Relaxed structures from a DFT study of these cases:
- an O vacancy with added NH near the interface of orthorhombic Hf0.5Zr0.5O2(100) on amorphous Al2O3
- an O vacancy near the interface of orthorhombic Hf0.5Zr0.5O2(100) on amorphous Al2O3

They can include metastable forms and reference structures, such as a clean host or a free molecule. Learned potentials proposed many of the starting structures, and made any amorphous part.

A periodic cell (Al54HHf25NO180Zr25, charge +1, net moment 1 μB), relaxed in r2SCAN:
286
Lattice="11.3069 0 0 0.0483 11.343 0 0 0 24.4208" pbc="T T T"
O 6.204 1.59 0.093
O 7.108 3.968 0.061
O 3.618 8.187 0.103
O 7.498 8.719 0.117
O 4.489 10.772 0.09
O 1.393 3.413 0.169
O 4.689 4.484 0.218
O 8.618 6.132 0.153
O 10.073 10.093 0.369
O 8.956 2.177 0.465
O 11.126 6.459 0.513
O 1.812 10.991 0.516
Zr 6.426 11.089 0.933
Zr 4.141 6.391 1.044
Zr 1.915 1.652 1.136
Zr 8.866 4.267 1.142
Zr 11.098 8.335 1.218
Hf 1.075 5.075 1.411
Hf 9.87 0.627 1.533
Hf 5.543 3.043 1.452
Hf 7.542 7.225 1.495
Hf 3.251 9.735 1.454
O 3.791 1.822 1.802
O 8.173 10.952 1.96
O 10.653 4.033 2.059
O 1.549 8.595 2.055
O 5.928 6.174 2.224
O 9.443 7.928 2.41
O 0.412 1.143 2.489
O 2.798 5.643 2.523
O 5.091 10.215 2.467
O 7.313 3.416 2.562
O 6.07 1.218 2.696
O 3.868 8.003 2.725
O 1.634 3.4 2.78
O 8.371 5.68 2.788
O 10.584 10.274 2.837
O 0.377 6.401 3.1
O 7.099 8.545 3.107
O 2.646 10.945 3.114
O 9.393 1.766 3.204
O 4.879 3.939 3.216
Zr 4.354 0.649 3.712
Zr 8.81 9.669 3.694
Zr 11.147 2.901 3.771
Zr 2.118 7.432 3.777
Zr 6.592 5.137 3.856
Hf 7.557 1.854 4.062
Hf 3.073 4.093 4.104
Hf 9.881 6.383 4.062
Hf 5.329 8.664 4.078
Hf 0.806 10.907 4.08
O 3.173 2.027 4.62
O 0.946 8.867 4.633
O 7.715 11.124 4.614
O 9.999 4.348 4.651
O 5.442 6.623 4.694
O 0.151 1.286 5.125
O 2.416 5.832 5.129
O 9.218 8.107 5.087
O 4.691 10.4 5.12
O 6.941 3.543 5.19
O 5.802 1.317 5.362
O 1.308 3.562 5.403
O 8.094 5.847 5.38
O 3.555 8.137 5.375
O 10.365 10.382 5.407
O 8.847 2.034 5.82
O 4.346 4.299 5.84
O 11.129 6.573 5.809
O 6.621 8.856 5.809
O 2.086 11.085 5.832
Zr 1.955 1.796 6.393
Zr 8.757 4.099 6.401
Zr 4.232 6.376 6.4
Zr 11.019 8.64 6.376
Zr 6.519 10.914 6.375
Hf 9.992 0.627 6.699
Hf 5.505 2.89 6.73
Hf 0.972 5.156 6.715
Hf 7.769 7.433 6.706
Hf 3.266 9.707 6.728
O 3.795 1.724 7.287
O 10.591 3.995 7.295
O 6.088 6.269 7.254
O 1.547 8.579 7.286
O 8.34 10.813 7.281
O 0.462 1.117 7.737
O 2.74 5.664 7.719
O 7.272 3.424 7.77
O 9.536 7.959 7.763
O 5.058 10.211 7.799
O 6.165 1.164 8.018
O 1.623 3.395 8.049
O 8.461 5.684 7.995
O 3.911 7.964 8.002
O 10.68 10.204 8.002
O 9.414 1.778 8.469
O 4.908 3.992 8.494
O 0.382 6.287 8.462
O 7.177 8.52 8.473
O 2.694 10.815 8.501
Zr 4.395 0.609 9.02
Zr 11.114 2.878 9.039
Zr 6.633 5.18 9.015
Zr 2.123 7.399 9.004
Zr 8.896 9.701 9.035
Hf 3.099 4.035 9.346
Hf 0.828 10.831 9.285
Hf 7.617 1.9 9.38
Hf 9.889 6.391 9.357
Hf 5.381 8.612 9.384
O 5.387 6.572 9.84
O 3.205 1.992 9.928
O 0.926 8.816 9.915
O 7.743 11.185 9.896
O 10.046 4.359 9.992
O 0.187 1.199 10.31
O 2.455 5.753 10.251
O 7.027 3.609 10.361
O 9.291 8.116 10.424
O 4.756 10.377 10.511
O 8.069 5.892 10.562
O 10.314 10.435 10.614
O 5.766 1.393 10.688
O 1.31 3.507 10.726
O 3.53 8.111 10.668
O 6.73 8.9 11.064
O 8.87 1.995 11.168
O 4.361 4.247 11.232
O 11.123 6.604 11.206
O 2.102 10.925 11.188
Zr 1.881 1.587 11.509
Zr 4.123 6.311 11.614
Zr 11.06 8.752 11.649
Zr 6.61 10.932 11.572
Zr 8.639 4.155 11.665
Hf 0.831 5.07 11.929
Hf 7.865 7.407 11.962
Hf 3.381 9.61 12.09
Hf 10.038 0.617 12.165
Hf 5.317 2.765 12.208
O 5.935 6.713 12.4
O 10.474 4.103 12.663
O 2.405 5.97 12.745
O 8.452 10.672 12.688
O 3.434 1.94 12.751
O 1.533 8.545 12.784
O 0.422 1.628 12.939
O 7.105 3.332 12.986
O 8.331 5.698 13.127
O 9.629 8.077 13.134
O 11.113 10.34 13.113
O 6.087 0.862 13.2
O 3.909 7.794 13.411
N 5.268 10.056 13.354
H 6.192 9.591 13.468
O 7.3 8.295 13.815
O 9.464 1.931 13.9
O 1.396 3.882 13.886
O 2.871 10.44 13.916
Al 10.997 2.961 13.958
Al 5.645 7.531 14.031
Al 2.144 7.185 14.057
Al 8.687 9.503 14.078
Al 2.88 2.846 14.183
O 4.416 3.726 14.153
Al 1.2 9.917 14.205
Al 7.954 2.666 14.367
O 0.323 6.363 14.45
Al 10.175 7.332 14.735
Al 7.739 5.631 14.785
Al 6.351 0.29 14.862
O 5.963 5.934 14.859
Al 4.199 9.941 15.08
Al 4.46 5.066 15.251
O 2.792 5.819 15.337
O 1.613 8.419 15.294
O 7.755 10.518 15.256
O 8.172 4.058 15.436
Al 0.992 4.96 15.402
O 10.044 9.03 15.386
O 6.997 1.771 15.476
O 2.274 2.093 15.549
O 5.245 8.436 15.53
O 10.85 3.836 15.602
O 0.759 10.964 15.639
O 8.908 6.593 15.73
O 5.041 11.335 15.88
Al 1.604 0.901 16.537
O 3.223 9.934 16.576
Al 10.999 9.95 16.591
Al 9.428 3.906 16.71
O 4.413 4.833 16.997
Al 2.206 8.625 16.974
Al 8.182 10.272 16.963
Al 6.093 8.119 17.063
Al 7.328 1.961 17.175
O 1.178 5.247 17.22
O 9.076 2.265 17.325
O 7.836 8.597 17.334
O 6.635 6.423 17.449
O 9.784 10.853 17.436
Al 2.925 5.66 17.525
Al 4.312 11.019 17.538
O 7.261 0.269 17.733
Al 8.555 6.862 17.679
O 0.412 1.35 17.782
O 3.117 7.381 17.78
O 0.714 9.171 17.814
O 2.765 0.663 17.868
O 6.448 3.204 17.872
Al 5.927 4.828 17.933
O 5.342 9.431 17.947
O 9.027 5.059 17.985
O 10.324 7.167 18.246
Al 10.058 1.113 18.319
Al 0.209 5.87 18.588
O 5.042 0.306 19.038
Al 1.613 1.108 19.185
O 3.111 5.364 19.332
Al 11.339 8.347 19.305
Al 6.877 0.126 19.449
O 1.217 7.019 19.473
Al 5.012 9.236 19.638
O 1.679 2.87 19.739
O 5.842 4.925 19.691
O 7.986 6.799 19.714
O 10.211 2.167 19.803
O 10.864 4.775 19.798
Al 3.06 7.259 19.781
O 8.842 0.221 19.9
O 5.006 7.49 19.869
O 3.228 9.218 19.854
Al 9.05 5.146 19.97
O 0.512 11.191 19.978
O 9.814 8.911 20.137
O 4.45 2.834 20.347
O 8.108 3.724 20.319
Al 3.061 3.891 20.258
Al 6.308 6.45 20.342
O 6.837 1.63 20.366
Al 0.099 3.242 20.428
O 6.45 10.034 20.357
O 2.728 0.565 20.526
Al 4.405 1.086 20.466
Al 6.273 3.372 20.502
Al 8.614 2.014 20.63
Al 10.247 10.594 20.659
Al 2.045 10.252 20.751
O 0.814 8.949 20.97
Al 8.901 7.703 21.148
O 9.311 6.002 21.579
O 3.032 7.187 21.799
O 2.527 4.308 21.946
O 4.99 0.303 21.967
O 7.738 8.709 22.046
O 0.231 2.781 22.132
O 6.41 6.255 22.08
Al 6.318 10.317 22.106
O 6.241 3.507 22.303
O 8.752 2.066 22.394
O 0.464 6.358 22.439
Al 0.272 8.116 22.408
O 2.771 10.111 22.422
O 10.274 10.589 22.406
O 5.289 8.907 22.537
Al 2.126 5.913 22.643
Al 3.586 8.568 22.799
Al 1.805 2.995 22.925
O 9.868 8.001 22.905
Al 3.635 0.146 23.117
Al 6.577 7.788 23.107
Al 10.057 6.011 23.295
O 2.74 1.614 23.398
Al 7.32 2.484 23.418
Al 10.194 2.479 23.41
Al 6.051 4.977 23.405
Al 8.842 9.595 23.403
O 7.439 10.893 23.371
O 10.032 4.232 23.774
O 0.814 8.95 23.824
Al 0.245 10.692 23.811
O 11.146 1.11 24.23
O 5.92 6.692 24.334
O 2.413 5.847 24.372

A periodic cell (Al54HHf25NO180Zr25), relaxed in r2SCAN:
286
Lattice="11.3069 0 0 0.0483 11.343 0 0 0 24.4208" pbc="T T T"
O 7.114 3.964 0.043
O 6.207 1.593 0.082
O 1.383 3.413 0.144
O 3.62 8.184 0.112
O 7.512 8.709 0.127
O 4.489 10.777 0.097
O 4.695 4.482 0.217
O 8.624 6.126 0.151
O 10.087 10.087 0.379
O 8.976 2.176 0.475
O 11.132 6.451 0.507
O 1.819 10.992 0.52
Zr 6.432 11.093 0.935
Zr 1.914 1.659 1.128
Zr 8.871 4.258 1.139
Zr 4.144 6.388 1.051
Zr 11.104 8.322 1.225
Hf 1.079 5.069 1.408
Hf 9.878 0.623 1.541
Hf 5.547 3.04 1.451
Hf 7.55 7.217 1.504
Hf 3.256 9.735 1.462
O 3.792 1.822 1.789
O 8.176 10.952 1.96
O 10.657 4.032 2.057
O 1.552 8.597 2.062
O 5.931 6.168 2.229
O 9.448 7.922 2.411
O 0.42 1.138 2.488
O 2.801 5.638 2.521
O 5.097 10.209 2.466
O 7.316 3.41 2.556
O 6.071 1.216 2.692
O 3.869 7.997 2.729
O 1.64 3.396 2.769
O 8.376 5.671 2.789
O 10.581 10.275 2.851
O 0.379 6.401 3.092
O 7.101 8.539 3.105
O 2.651 10.938 3.118
O 9.397 1.764 3.207
O 4.882 3.934 3.214
Zr 4.358 0.643 3.716
Zr 8.811 9.661 3.705
Zr 11.154 2.894 3.776
Zr 2.118 7.431 3.787
Zr 6.597 5.128 3.863
Hf 7.562 1.845 4.068
Hf 3.077 4.086 4.107
Hf 9.887 6.37 4.071
Hf 5.332 8.656 4.083
Hf 0.81 10.9 4.091
O 3.173 2.022 4.611
O 0.945 8.862 4.639
O 7.719 11.119 4.614
O 10.004 4.337 4.655
O 5.45 6.615 4.699
O 0.15 1.279 5.124
O 2.419 5.825 5.129
O 9.219 8.096 5.085
O 4.691 10.393 5.115
O 6.942 3.532 5.191
O 5.804 1.307 5.36
O 1.31 3.556 5.397
O 8.1 5.831 5.383
O 3.559 8.128 5.377
O 10.366 10.373 5.424
O 8.845 2.022 5.826
O 4.347 4.286 5.842
O 11.136 6.566 5.804
O 6.628 8.851 5.798
O 2.09 11.082 5.828
Zr 1.96 1.789 6.399
Zr 8.751 4.083 6.418
Zr 4.234 6.366 6.41
Zr 11.008 8.635 6.4
Zr 6.513 10.908 6.386
Hf 9.986 0.613 6.72
Hf 5.506 2.873 6.746
Hf 0.974 5.149 6.723
Hf 7.761 7.423 6.709
Hf 3.269 9.702 6.734
O 3.798 1.706 7.28
O 10.588 3.994 7.306
O 6.086 6.246 7.26
O 1.545 8.581 7.285
O 8.325 10.819 7.295
O 0.461 1.113 7.732
O 2.743 5.658 7.724
O 7.272 3.407 7.784
O 9.526 7.943 7.752
O 5.057 10.2 7.787
O 6.161 1.151 8.025
O 1.625 3.389 8.036
O 8.45 5.665 8.003
O 3.911 7.957 7.999
O 10.656 10.203 8.029
O 0.383 6.302 8.445
O 7.166 8.508 8.443
O 9.407 1.771 8.485
O 4.909 3.964 8.498
O 2.689 10.803 8.49
Zr 4.4 0.573 9.043
Zr 11.124 2.86 9.048
Zr 6.628 5.15 9.036
Zr 2.129 7.41 9.004
Zr 8.834 9.731 9.091
Hf 9.878 6.418 9.332
Hf 0.832 10.826 9.294
Hf 7.613 1.842 9.428
Hf 3.104 4.01 9.359
Hf 5.397 8.573 9.409
O 5.369 6.528 9.837
O 3.198 1.968 9.912
O 0.937 8.829 9.913
O 10.141 4.398 10.037
O 7.721 11.182 9.961
O 2.423 5.742 10.249
O 0.203 1.192 10.306
O 7.001 3.571 10.407
O 9.289 8.124 10.407
O 4.745 10.314 10.488
O 8.086 5.866 10.573
O 10.299 10.46 10.63
O 5.726 1.337 10.692
O 1.329 3.467 10.684
O 3.523 8.066 10.672
O 6.805 8.878 10.995
O 11.119 6.668 11.13
O 8.919 2.046 11.169
O 4.349 4.252 11.227
O 2.131 10.923 11.2
Zr 1.887 1.556 11.524
Zr 11.047 8.782 11.64
Zr 8.68 4.162 11.701
Hf 0.787 5.106 11.739
Zr 4.086 6.282 11.656
Zr 6.467 10.838 11.761
Hf 7.87 7.41 11.972
Hf 5.408 2.758 12.138
Hf 3.443 9.55 12.138
Hf 10.004 0.621 12.197
O 5.905 6.838 12.347
O 3.464 2.011 12.715
O 10.582 4.157 12.697
O 8.444 10.676 12.73
O 2.294 5.801 12.785
O 1.466 8.503 12.825
O 0.398 1.662 12.948
O 7.105 3.473 12.977
O 8.385 5.712 13.142
O 9.671 8.074 13.115
O 11.101 10.362 13.107
O 6.209 1.044 13.192
N 5.229 9.878 13.258
O 3.778 7.66 13.395
O 9.408 2.032 13.896
Al 5.596 7.869 13.883
O 7.396 8.202 13.883
O 2.793 10.488 13.93
Al 10.98 2.99 14.016
Al 2.093 7.114 14.072
Al 8.663 9.482 14.09
Al 2.981 2.809 14.222
Al 1.146 9.83 14.183
O 1.443 3.655 14.344
O 4.437 3.747 14.265
Al 7.847 2.703 14.366
H 2.719 0.608 14.548
O 0.308 6.371 14.537
Al 10.121 7.285 14.721
Al 6.379 0.256 14.765
Al 7.635 5.735 14.751
O 5.897 6.1 14.791
Al 4.223 9.972 14.989
O 2.599 1.373 15.191
Al 4.465 5.187 15.233
O 1.669 8.413 15.307
O 7.777 10.519 15.276
O 7.983 4.122 15.444
O 2.766 5.853 15.402
O 10.014 8.98 15.398
O 6.993 1.729 15.503
Al 0.932 4.971 15.494
O 5.132 8.479 15.538
O 10.712 3.944 15.63
O 0.687 10.875 15.615
O 8.884 6.559 15.767
O 5.086 11.309 15.837
Al 1.808 0.508 16.555
Al 10.948 9.891 16.596
O 3.089 10.159 16.562
Al 9.278 4.022 16.669
O 4.432 4.877 16.986
Al 6.059 8.132 17.012
Al 2.226 8.682 16.962
Al 8.168 10.301 16.978
Al 7.32 1.959 17.186
O 9.078 2.322 17.247
O 1.186 5.222 17.28
O 7.805 8.626 17.343
O 6.608 6.457 17.442
O 9.79 10.888 17.448
Al 2.936 5.71 17.489
Al 4.409 11.066 17.525
O 0.57 1.27 17.658
Al 8.519 6.886 17.691
O 7.284 0.283 17.796
O 3.109 7.435 17.785
O 0.711 9.175 17.819
O 2.939 0.837 17.888
O 6.442 3.194 17.917
Al 5.942 4.84 17.918
O 5.277 9.434 17.904
O 8.912 5.084 18.025
Al 10.185 1.216 18.096
O 10.319 7.149 18.267
Al 0.215 5.863 18.625
O 5.079 0.237 19.088
Al 1.693 1.141 19.166
O 3.125 5.391 19.317
Al 0.039 8.346 19.319
Al 6.931 0.092 19.523
O 1.216 7.016 19.501
Al 4.986 9.282 19.614
O 10.203 2.082 19.692
O 1.66 2.887 19.711
O 5.872 4.953 19.682
O 7.965 6.841 19.725
O 10.826 4.735 19.779
Al 3.062 7.278 19.783
O 3.205 9.242 19.842
O 4.984 7.528 19.868
Al 9.018 5.149 19.964
O 0.551 11.219 19.971
O 8.744 0.151 20.116
O 9.828 8.92 20.138
Al 3.052 3.91 20.235
O 4.445 2.854 20.321
O 8.134 3.689 20.32
Al 6.288 6.49 20.34
O 6.799 1.637 20.374
Al 0.058 3.191 20.387
O 6.448 9.979 20.366
O 2.767 0.587 20.529
Al 4.457 1.102 20.476
Al 6.282 3.386 20.47
Al 8.606 1.96 20.622
Al 10.265 10.611 20.668
Al 2.047 10.28 20.756
O 0.82 8.967 20.974
Al 8.899 7.717 21.142
O 9.306 6.01 21.567
O 3.033 7.193 21.805
O 2.506 4.306 21.928
O 5.017 0.296 21.979
O 0.207 2.747 22.094
O 6.4 6.269 22.077
O 7.747 8.715 22.065
Al 6.341 10.291 22.113
O 6.23 3.524 22.28
O 8.747 2.067 22.392
O 0.464 6.364 22.431
Al 0.276 8.126 22.411
O 2.783 10.117 22.422
O 10.324 10.579 22.418
Al 2.124 5.913 22.639
O 5.296 8.904 22.57
Al 3.59 8.571 22.809
Al 1.784 2.983 22.898
O 9.875 8.001 22.908
Al 3.651 0.151 23.116
Al 6.587 7.786 23.123
Al 10.059 6.01 23.288
O 2.737 1.613 23.381
Al 7.297 2.492 23.385
Al 10.186 2.47 23.413
Al 6.05 4.982 23.4
Al 8.857 9.593 23.416
O 7.452 10.886 23.385
O 10.038 4.228 23.761
O 0.831 8.94 23.834
Al 0.265 10.686 23.824
O 11.155 1.109 24.232
O 5.927 6.684 24.341
O 2.419 5.842 24.367

A periodic cell (Al54HHf25NO180Zr25), relaxed in r2SCAN:
286
Lattice="11.3069 0 0 0.0483 11.343 0 0 0 24.4208" pbc="T T T"
O 7.111 3.944 0.027
O 6.198 1.583 0.084
O 3.612 8.171 0.117
O 7.51 8.691 0.123
O 4.484 10.765 0.098
O 1.379 3.396 0.163
O 4.693 4.471 0.224
O 8.617 6.111 0.161
O 10.077 10.067 0.382
O 9.002 2.171 0.516
O 11.128 6.439 0.517
O 1.815 10.974 0.52
Zr 6.428 11.085 0.936
Zr 1.914 1.638 1.134
Zr 8.864 4.244 1.144
Zr 4.142 6.379 1.053
Zr 11.103 8.308 1.23
Hf 1.077 5.061 1.417
Hf 9.879 0.608 1.546
Hf 5.545 3.034 1.457
Hf 7.548 7.209 1.506
Hf 3.256 9.726 1.465
O 3.791 1.817 1.798
O 8.171 10.942 1.964
O 10.651 4.04 2.073
O 1.553 8.591 2.064
O 5.928 6.163 2.231
O 9.443 7.917 2.419
O 0.418 1.136 2.495
O 2.798 5.638 2.53
O 5.097 10.21 2.473
O 7.312 3.409 2.56
O 6.072 1.215 2.7
O 3.872 7.998 2.737
O 1.635 3.396 2.785
O 8.37 5.668 2.799
O 10.584 10.266 2.858
O 0.377 6.408 3.1
O 7.1 8.534 3.114
O 2.651 10.942 3.12
O 9.399 1.753 3.224
O 4.88 3.933 3.219
Zr 4.357 0.648 3.721
Zr 8.808 9.664 3.707
Zr 11.147 2.899 3.781
Zr 2.119 7.433 3.79
Zr 6.591 5.134 3.87
Hf 7.562 1.851 4.075
Hf 3.076 4.092 4.115
Hf 9.882 6.379 4.072
Hf 5.332 8.665 4.091
Hf 0.809 10.907 4.095
O 3.176 2.027 4.623
O 0.953 8.87 4.643
O 7.715 11.123 4.619
O 10.003 4.346 4.661
O 5.446 6.623 4.702
O 0.155 1.289 5.135
O 2.42 5.834 5.138
O 9.222 8.107 5.095
O 4.694 10.404 5.127
O 6.946 3.543 5.199
O 5.808 1.319 5.375
O 1.316 3.564 5.413
O 8.098 5.849 5.39
O 3.562 8.141 5.385
O 10.371 10.385 5.424
O 8.846 2.035 5.833
O 4.353 4.302 5.845
O 11.134 6.576 5.811
O 6.626 8.862 5.816
O 2.091 11.091 5.839
Zr 1.963 1.8 6.411
Zr 8.757 4.103 6.419
Zr 4.237 6.382 6.416
Zr 11.021 8.645 6.395
Zr 6.521 10.921 6.393
Hf 9.999 0.633 6.716
Hf 0.975 5.162 6.729
Hf 7.774 7.44 6.723
Hf 3.273 9.715 6.744
Hf 5.506 2.893 6.755
O 3.799 1.731 7.294
O 10.594 4 7.299
O 6.093 6.273 7.262
O 1.553 8.588 7.288
O 8.342 10.828 7.288
O 0.469 1.129 7.749
O 2.745 5.674 7.73
O 7.278 3.432 7.795
O 9.539 7.97 7.768
O 5.064 10.224 7.806
O 6.162 1.175 8.045
O 8.461 5.697 8.002
O 3.918 7.978 8.01
O 10.685 10.219 8.016
O 1.618 3.411 8.064
O 9.417 1.781 8.483
O 4.905 4.006 8.498
O 0.385 6.309 8.459
O 7.184 8.536 8.481
O 2.698 10.821 8.508
Zr 6.633 5.191 9.032
Zr 2.132 7.421 9.015
Zr 4.402 0.607 9.062
Zr 11.116 2.888 9.061
Zr 8.89 9.734 9.061
Hf 0.835 10.851 9.306
Hf 7.624 1.894 9.417
Hf 3.097 4.054 9.366
Hf 9.897 6.41 9.363
Hf 5.394 8.644 9.411
O 5.392 6.591 9.839
O 3.201 2.005 9.93
O 0.938 8.834 9.919
O 7.745 11.196 9.922
O 10.049 4.379 9.978
O 0.208 1.224 10.329
O 2.44 5.778 10.263
O 6.974 3.606 10.405
O 9.298 8.138 10.425
O 4.76 10.385 10.514
O 8.068 5.906 10.563
O 10.33 10.457 10.616
O 5.755 1.376 10.734
O 1.327 3.523 10.75
O 3.537 8.131 10.674
O 6.727 8.934 11.081
O 8.876 2.038 11.167
O 4.345 4.29 11.21
O 11.128 6.616 11.203
O 2.118 10.947 11.207
Zr 1.907 1.6 11.545
Zr 4.134 6.346 11.622
Zr 8.66 4.205 11.687
Zr 11.07 8.774 11.659
Zr 6.625 10.96 11.697
Hf 0.854 5.098 11.94
Hf 7.88 7.453 11.967
Hf 3.413 9.623 12.131
Hf 10.038 0.639 12.18
Hf 5.414 2.866 12.156
O 5.955 6.73 12.39
O 10.498 4.121 12.648
O 3.517 1.934 12.745
O 8.494 10.667 12.686
O 2.431 5.974 12.766
O 1.521 8.535 12.803
O 0.417 1.642 12.959
O 7.088 3.629 12.995
O 8.443 5.785 13.126
O 9.653 8.115 13.127
O 11.123 10.365 13.113
O 6.542 1.214 13.226
N 5.207 10.398 13.332
H 4.713 11.306 13.262
O 3.925 7.834 13.401
O 9.401 1.96 13.845
O 7.32 8.327 13.793
O 1.414 3.868 13.907
O 2.816 10.438 13.946
Al 10.951 2.97 13.95
Al 5.682 7.616 13.996
O 4.433 3.776 14.126
Al 2.151 7.196 14.064
Al 8.675 9.507 14.087
Al 7.757 2.527 14.239
Al 2.928 2.852 14.177
Al 1.169 9.897 14.223
O 0.318 6.351 14.431
Al 7.722 5.569 14.72
Al 10.141 7.295 14.704
Al 6.347 0.244 14.774
O 5.971 5.993 14.837
Al 4.208 9.959 15.059
Al 4.481 5.112 15.226
O 1.602 8.403 15.312
O 7.793 10.537 15.269
O 8.098 3.983 15.367
Al 0.98 4.953 15.389
O 2.801 5.839 15.35
O 10.045 8.994 15.399
O 6.939 1.725 15.547
O 2.354 2.031 15.519
O 5.27 8.487 15.501
O 10.819 3.845 15.58
O 8.891 6.533 15.715
O 0.742 10.943 15.666
O 5.059 11.332 15.881
Al 1.651 0.867 16.517
Al 9.351 3.908 16.63
O 3.229 9.926 16.57
Al 10.992 9.912 16.609
O 4.437 4.827 16.971
Al 6.112 8.121 17.027
Al 2.212 8.619 16.978
Al 8.186 10.282 16.972
Al 7.305 1.942 17.204
O 1.183 5.216 17.206
O 9.066 2.27 17.29
O 7.855 8.591 17.316
O 6.624 6.428 17.446
Al 2.933 5.643 17.493
O 9.801 10.854 17.469
Al 4.338 11.004 17.524
Al 8.547 6.834 17.643
O 7.292 0.255 17.797
O 0.46 1.373 17.752
O 3.106 7.362 17.786
O 0.712 9.136 17.829
O 2.785 0.64 17.874
Al 5.939 4.819 17.927
O 5.346 9.4 17.939
O 6.445 3.176 17.971
O 8.963 5.028 17.958
Al 10.105 1.162 18.212
O 10.317 7.114 18.245
Al 0.21 5.823 18.58
O 5.043 0.25 19.054
Al 1.628 1.077 19.182
O 3.103 5.329 19.31
Al 11.336 8.302 19.311
Al 6.89 0.074 19.501
O 1.205 6.968 19.486
Al 4.987 9.219 19.622
O 1.654 2.833 19.75
O 5.835 4.93 19.686
O 7.973 6.779 19.718
O 10.176 2.072 19.78
O 10.832 4.707 19.757
Al 3.052 7.228 19.772
O 3.204 9.191 19.842
Al 9.024 5.112 19.945
O 4.979 7.476 19.882
O 0.512 11.165 19.976
O 8.746 0.136 20.067
O 9.819 8.874 20.139
Al 3.037 3.863 20.248
O 4.429 2.811 20.315
O 8.108 3.673 20.317
Al 6.295 6.449 20.343
O 6.789 1.601 20.395
Al 0.055 3.177 20.409
Al 6.258 3.352 20.438
O 6.414 9.98 20.38
O 2.734 0.538 20.532
Al 4.417 1.063 20.467
Al 8.582 1.945 20.649
Al 2.037 10.226 20.75
Al 10.235 10.567 20.665
O 0.816 8.914 20.974
Al 8.894 7.671 21.142
O 9.315 5.968 21.564
O 3.031 7.158 21.809
O 2.506 4.277 21.941
O 4.986 0.285 21.983
O 0.192 2.745 22.122
O 6.412 6.25 22.082
O 7.745 8.687 22.054
Al 6.308 10.289 22.12
O 6.19 3.516 22.262
O 8.715 2.052 22.42
O 0.462 6.331 22.444
Al 0.269 8.091 22.415
O 2.769 10.081 22.423
O 10.293 10.546 22.416
Al 2.123 5.884 22.646
O 5.288 8.884 22.572
Al 3.583 8.54 22.808
Al 1.77 2.965 22.913
O 9.867 7.965 22.911
Al 3.622 0.124 23.119
Al 6.585 7.771 23.118
Al 10.052 5.986 23.289
O 2.72 1.592 23.392
Al 7.238 2.488 23.352
Al 10.168 2.454 23.43
Al 6.04 4.972 23.396
Al 8.847 9.568 23.408
O 7.432 10.864 23.385
O 10.03 4.214 23.776
O 0.816 8.921 23.834
Al 0.247 10.663 23.819
O 11.146 1.081 24.228
O 5.917 6.673 24.338
O 2.417 5.825 24.377
